Calculated properties

At the RPBE//r2SCAN+rVV10 level, the etch step (*Si)SiF3 + HF(g) → *SiH + SiF4(g) (HF breaking the last Si-Si back bond) on Si(111) capped by a monolayer of H, one on each topmost Si (1.15 nm² cell) (remark: r2SCAN+rVV10 missed its lab check on barriers) shows an activation barrier (from the adsorbed state) of 1.67 eV, a transition-state energy (relative to the separated reactants) of 1.64 eV and a reverse barrier (from the adsorbed products) of 2.85 eV.